With GGA-PBEsol, we obtain for Li2TlRhO4 (space group P2/m, No. 10) a bulk modulus of 94 GPa. With r²SCAN, we obtain for LiTiPtGa (space group F-43m, No. 216) a volume of 14.2 Å³/atom. With WC, we obtain for PbLaAuSeTe2 (space group Cmcm) (remark: doubtful: it includes the strain energy of another functional's geometry) a formation energy of -0.82 eV/atom. With r²SCAN+rVV10, we obtain for LiFeF4 (space group Cmmm, No. 65) (+1.6% uniaxial deformation along [100], cell otherwise fixed) a largest spin moment on one atom of 4.120 μB, an energy relative to the unstrained cell of 1.523 meV/atom and a uniaxial stress, positive in tension of 2.808 GPa. With r²SCAN, we obtain for ZrTaFe2 (space group P4/mmm, No. 123) a density of 10.42 g/cm³, a mean distance to the nearest neighbour of 2.676 Å, a lattice constant a of 3.108 Å, a lattice constant c of 6.336 Å and a mean distance from the Fe site to its 14 nearest neighbours of 2.889 Å. Calculations on Pb2Fe2OS2F2 (space group I4/mmm, No. 139) (P = 2 GPa) with GGA-PBEsol (remark: without LO-TO splitting) yield a highest zone-center phonon frequency of 558 cm-1. With GGA-PBEsol, we obtain for Cu6SnWSe4S4 (space group Imm2, No. 44) (biaxially strained by +0.8% in the (010) plane) (remark: doubtful: the gap is so narrow that the bands may be crossed or inverted) a calculated smallest direct gap of 0.126 eV. With r²SCAN+rVV10, we obtain for BaCaCuGa (space group R3m, No. 160) a volume of 32.0 Å³/atom.